Computed values

PBEsol on HSE06 geometries predicts that the point defect P_{O} in β-Ga₂O₃ [C2/m, monoclinic] (charge 0, spin 1/2, on the O site with 3 Ga at a mean 1.91 Å, about Cs symmetry, nucleus: Ga with 5 O at 1.95 to 2.18 Å and 1 P at 2.27 Å, 2.27 Å from the atom with the most spin, mean of 2 alike) (remark: this charge is never the stable one; the isotropic part lacks core polarization) has a Fermi contact term for ⁶⁹Ga of 36.3 MHz and an axial hyperfine coupling constant b of ⁶⁹Ga (with A∥ = a + 2b) of 5.35 MHz.

PBEsol on HSE06 geometries predicts that the (V_{N}–Fe_{Ga}) defect complex in GaN (charge +2, spin 2, about Cs symmetry, nucleus: Ga with 4 N at 1.94 to 1.96 Å, 3.09 Å from the atom with the most spin, mean of 2 alike) (remark: the isotropic part lacks core polarization) has a Fermi contact term for ⁶⁹Ga of 10.3 MHz and an axial hyperfine coupling constant b of ⁶⁹Ga (with A∥ = a + 2b) of 1.43 MHz.

DD-PBE0 on HSE06 geometries gives the (N_{O}–Li_{Zn}) defect complex in monoclinic InGaZnO₄ [P2/m, monoclinic] (Ga and Zn ordered in rows, charge +3, spin 1/2, on the O site with 2 Ga and 2 Zn at a mean 1.99 Å, about C1 symmetry, nucleus: Ga with 5 O at 1.86 to 2.12 Å, 3.25 Å from the atom with the most spin) (remark: the isotropic part lacks core polarization) a Fermi contact term for ⁶⁹Ga of 27.1 MHz and an axial hyperfine coupling constant b of ⁶⁹Ga (with A∥ = a + 2b) of 2.94 MHz.